Simulation summary

Compound  Symmetry  Case  Theory  Result
TiO2  Fm-3m, no. 225  constrained to the HfO2 lattice  r²SCAN  mean distance to the nearest neighbour 2.190 Å; mean distance from the Ti site to its 8 nearest neighbours 2.190 Å
MnSiO3  R-3, no. 148  constrained to the MnGeO3 lattice  r²SCAN  mean distance to the nearest neighbour 1.893 Å; mean distance from the Si site to its 6 nearest neighbours 1.852 Å
Ge3Si  R-3m  +3% shear strain between [11-20] and [1-100]  GGA-PBE  mean distance to the nearest neighbour 2.426 Å; shortest distance from Ge to its first shell of neighbours 2.432 Å; longest distance from Ge to its first shell of neighbours 2.492 Å
WTe2  -  ultrathin sheet, uniaxial strain ε_xx = -3%, x ∥ shortest lattice vector  GGA-PBEsol  mean distance to the nearest neighbour 2.700 Å; height between the outermost atoms 3.664 Å; shortest distance from W to its first shell of neighbours 2.700 Å; longest distance from W to its first shell of neighbours 2.719 Å; transverse strain in the plane 0.406 %
ordered GaTe0.5Se0.5  -  ultrathin sheet  GGA-PBEsol  mean distance to the nearest neighbour 2.490 Å; height between the outermost atoms 5.109 Å; lattice constant a 3.906 Å; lattice constant b 20.18 Å; mean distance from the Ga site to its 4 nearest neighbours 2.529 Å
LiCaN  Pnma, no. 62  +2% biaxial strain in (001), no Poisson relaxation  GGA-PBEsol  mean distance to the nearest neighbour 2.221 Å; shortest distance from Li to its first shell of neighbours 2.105 Å; longest distance from Li to its first shell of neighbours 2.181 Å
Ti2SiGeO8  Imm2, no. 44  constrained to the Sn2SiGeO8 lattice  r²SCAN  mean distance to the nearest neighbour 1.885 Å; mean distance from the Ti site to its 6 nearest neighbours 2.004 Å
monoclinic CoGe  -  shear strain of +4.5% between the [010] and [100] directions  GGA-PBEsol  mean distance to the nearest neighbour 2.346 Å; shortest distance from Co to its first shell of neighbours 2.318 Å; longest distance from Co to its first shell of neighbours 2.712 Å
Ag3Au  Cmmm, no. 65  constrained to the Ag3In lattice  GGA-PBEsol  mean distance to the nearest neighbour 2.840 Å; mean distance from the Au site to its 10 nearest neighbours 2.934 Å
SnTaSe4  -  ultrathin sheet  GGA-PBE  mean distance to the nearest neighbour 2.634 Å; height between the outermost atoms 3.133 Å; lattice constant a 3.688 Å; lattice constant b 6.824 Å; mean distance from the Sn site to its 6 nearest neighbours 2.786 Å
FePt2Ni4  R-3m, no. 166  -2.4% biaxial strain in (0001), no Poisson relaxation  GGA-PBE  mean distance to the nearest neighbour 2.509 Å; shortest distance from Pt to its first shell of neighbours 2.590 Å; longest distance from Pt to its first shell of neighbours 2.668 Å
MnFe2Pt4Ni5  P4mm  +3% uniaxial strain along [001], other dimensions held  GGA-PBEsol  mean distance to the nearest neighbour 2.573 Å; shortest distance from Pt to its first shell of neighbours 2.645 Å; longest distance from Pt to its first shell of neighbours 2.698 Å
La3In  P63/mmc  -3.6% biaxial strain in the (10-10) plane, other dimensions held  GGA-PBEsol  mean distance to the nearest neighbour 3.225 Å; shortest distance from La to its first shell of neighbours 3.188 Å; longest distance from La to its first shell of neighbours 3.773 Å
NiMo  P-6m2, no. 187  constrained to the NiFe lattice  GGA-PBEsol  mean distance to the nearest neighbour 2.473 Å; mean distance from the Mo site to its 12 nearest neighbours 2.477 Å
CdZn3Se2Te2  P-4m2  on the lattice of CdZn3S2Te2  GGA-PBE  mean distance to the nearest neighbour 2.535 Å; mean distance from the Se site to its 4 nearest neighbours 2.469 Å
Ge8SiC  Imm2, no. 44  shear strain of +1.12% between the [100] and [010] directions  GGA-PBE  mean distance to the nearest neighbour 2.360 Å; shortest distance from C to its first shell of neighbours 2.205 Å; longest distance from C to its first shell of neighbours 2.205 Å